| Formula | Theory | Remark | Result |
|---|---|---|---|
| gas-phase dissociative electron attachment e⁻ + MoPhF5 → MoF5 + Ph⁻ | B2GP-PLYP-D3(BJ)//ωB97X-D3(BJ) | not checked against measurements | reaction threshold energy from thermochemistry at 0 K 0.59 eV |
| gas-phase reaction Si(NEtMe)4 → Si(NEtMe)3 + NEtMe | r²SCAN-D4//PBE0-D3(BJ) | not checked against measurements | bond-breaking enthalpy at 298 K 372.5 kJ/mol |
| gas-phase dissociative electron attachment e⁻ + GaMe2(OiPr) → GaMe(OiPr) + CH3⁻ | PBE0-D3(BJ)//ωB97X-D3(BJ) | not checked against measurements | reaction threshold energy from thermochemistry at 0 K 3.16 eV |
| CH$_{3}$N(C)CHCN(CH)CH$_{3}$* → CH$_{3}$N(C)CHCN(C)CH$_{3}$* + H* on Co(0001) | RPBE//rev-vdW-DF2 | - | activation barrier relative to the adsorbed reactant 0.30 eV |